Computed values

r2SCAN gives Mg$_{5}$Mo$_{2}$O$_{30}$Sr$_{10}$W$_{3}$ (I4/m, No. 87) a m$_{e}$* in the ab plane of 1.1 m_0. r2SCAN predicts that Ru$_{4}$Sc$_{3}$Ti (P4/mmm, No. 123) (remark: metallic, and in good metals electrons carry most of the heat) has a B/G of 2.35, a longitudinal acoustic velocity of 5.84 km/s, a shear wave velocity of 3.04 km/s, an average sound velocity of 3.40 km/s, a Θ$_{D}$ of 404 K and a minimum lattice thermal conductivity of 1.1 W m⁻¹ K⁻¹. r2SCAN gives CuMnTi$_{6}$ (I4/mmm, No. 139) an incompressibility of 116 GPa. r2SCAN+rVV10 gives AtCl$_{2}$CsCu$_{2}$ (P2$_{1}$/m, No. 11) a Cl 3p electron count per atom (filled states) of 5.7 and a Cl 3p-band center vs. VBM (occupied states) of -3.56 eV. r2SCAN+rVV10 predicts that CuIn$_{5}$Te$_{8}$ (P$\bar{4}$2m, No. 111) has a Bader volume averaged over Cu sites of 17.4 Å³, a Bader volume averaged over In sites of 24.7 Å³ and a Bader volume averaged over Te sites of 42.1 Å³. r2SCAN gives PS$_{4}$Si$_{3}$Y$_{8}$ (R$\bar{3}$m, No. 166) a mean energy of the filled sulfur 3p states measured from the Fermi level of -4.65 eV. r2SCAN+U gives Ba$_{2}$GaO$_{6}$W (R$\bar{3}$m, No. 166) a Curie temp. of 4.7 K, a magnetic transition temperature from mean-field theory (MFT) of 7.8 K, a Weiss constant θ of 7.5 K, a total magnon bandwidth W$_{mag}$ of 10 meV, a stiffness constant D in the magnon dispersion E = Dq² of 9.1 meV Å² and an exchange constant A of 0.03 pJ/m. HSE06 predicts that AmCr$_{2}$F$_{12}$ (P$\bar{1}$, No. 2) has a max. abs. magnetic moment per Am atom (within atomic spheres) of 4.56 Bohr magnetons and a max. abs. magnetic moment per Cr atom (within atomic spheres) of 1.54 Bohr magnetons. r2SCAN gives ScIn (P4/mmm) a Sc 3d electron count per atom (filled states) of 1.9, a mean energy of the filled scandium 3d states measured from the Fermi level of -1.44 eV, an In 5s electron count per atom (filled states) of 1.1, a mean energy of the filled indium 5s states measured from the Fermi level of -5.93 eV, an In 5p electron count per atom (filled states) of 2.5 and a mean energy of the filled indium 5p states measured from the Fermi level of -2.56 eV. r2SCAN predicts that BaO$_{8}$SrW$_{2}$ (I$\bar{4}$m2, No. 119) has a mean Bader charge on barium atoms of 1.67 e, a mean Bader charge on strontium atoms of 1.71 e, a mean Bader charge on tungsten atoms of 2.92 e and a mean Bader charge on oxygen atoms of -1.15 e. HSE06 gives FeAsO$_{4}$ (ferric arsenate) (P$\bar{1}$, No. 2) a calculated energy band gap of 4.22 eV. r2SCAN predicts that Cu$_{2}$Si$_{4}$Zr$_{3}$ (C2/m, No. 12) has a L* of 77, a redness (a*) of 0.00, a CIELAB b* of 2 and a C*$_{ab}$ of 2. r2SCAN+U predicts that Fe$_{2}$O$_{12}$P$_{3}$Sn (R$\bar{3}$c, No. 167) has a net magnetic moment μ of 0.00 μB/atom. r2SCAN+rVV10 predicts that RbS$_{4}$TlW (P2$_{1}$/m, No. 11) has a mean Bader charge on rubidium atoms of 0.82 e, a mean Bader charge on thallium atoms of 0.70 e, a mean Bader charge on tungsten atoms of 1.80 e and a mean Bader charge on sulfur atoms of -0.83 e. r2SCAN shifted to the HSE06 gap gives Cs$_{2}$IrNa$_{2}$O$_{4}$ (C2/m, No. 12) a long-wavelength index of refraction of 1.97, an electronic part of the relative permittivity (ε$_{el}$) of 3.88, a real part of the complex refractive index at 589 nm of 2.08, a long-wavelength Δn of 0.132, a birefringence at 589 nm of 0.157 and a direct absorption onset at α = 1 μm⁻¹ of 2.25 eV. r2SCAN+rVV10 shifted to the HSE06 gap gives At$_{2}$La$_{2}$Si (P$\bar{3}$m1, No. 164) a calculated absorption threshold measured from the band-gap energy of 0.12 eV, a direct absorption onset at α = 10 μm⁻¹ of 0.74 eV, an α at 589 nm (direct transitions only) of 28 per μm and a theoretical maximum power conversion efficiency of a 0.5 μm thick solar cell from direct absorption of 16.8 %.